According to optB88-vdW, the Nb_{Ti} defect (12-fold site) in rhombohedral WTi (R3) (1 in 16) (remark: doubtful: it includes the strain energy of another functional's geometry) has a substitutional energy of 0.38 eV.
At the DFT (PBEsol) level, the Pt_{Ti} defect in hexagonal titanium diboride (1 in 8) shows a substitutional energy of 5.42 eV.
According to DFT (r2SCAN), S substituting for C (site 2 of 5) in 15R-SiC (R3m) (1 in 35) has a unit-cell edge length a of 3.094 Å, a length of lattice vector c of 37.94 Å, an average distance from the impurity site to the 4 nearest atoms of 2.207 Å and a relative change in volume per atom of 1.476 %.
According to hybrid DFT (HSE06), cubic Cs2GeBr6 (Fm-3m) has an effective mass of electrons of 0.50 m₀.
At the DFT (PBEsol) level, the (11-20) surface of SrRhAs (P63/mmc) (6.2 Å film) shows a surface energy γ of 1.10 J/m².
At the DFT (r2SCAN) level, the (101) tetragonal LaTeSe2O surface (P4/nmm) (7.9 Å film) shows a VBM depth below vacuum of 4.31 eV.
At the DFT (PBEsol) level, the Si_{i}⁰ defect in orthorhombic RuMgSi4 (Fmmm) (24-atom cell, from the pure elements) (remark: doubtful: the cell, or its vacuum, may be too small for this result) shows a formation energy of 1.92 eV.
According to hybrid DFT (HSE06), the (100) orthorhombic Cd5STe4 surface (Imm2) (4.5 Å film) has a calculated minimum direct band gap of 2.813 eV.
According to DFT (LDA), the Ag_{Al}⁰ defect (next to 3 Ag and 9 Al) in monoclinic Al5Ag3 (P2/m) (32-atom cell) has an average DOS within approximately ±0.4 eV of the Fermi level of 0.312 states/eV per atom.
According to hybrid DFT (HSE06), the (11-20) trigonal Al4P3As surface (P3m1) (9.7 Å film) has a surface energy γ of 0.84 J/m².
According to HISS, the (001) cubic HfSeTe surface (F-43m) (10.9 Å film) has a calculated band gap Eg of 0.80 eV.
At the MS-B86bl level, tetragonal Au4La (I4/mmm) shows a mean atomic volume of 21.3 Å3/atom.
At the DFT (PBEsol) level, orthorhombic Pd4Fe10CrV (Cmmm) (remark: doubtful) shows a bulk modulus K of 198 GPa.
According to vdW-DF-cx, a 2D sheet of GeSbTe3 has an electron work function of 5.01 eV.
According to rev-vdW-DF2+U+SOC, tetragonal Ni2TbGe2 (I4/mmm) has a total magnetic moment per atom of 1.22 μ_B/atom.
According to DFT (r2SCAN), orthorhombic Mo5NbTi (Fmm2) has a unit-cell edge length a of 3.166 Å, a length of lattice vector b of 4.530 Å and a length of lattice vector c of 31.35 Å.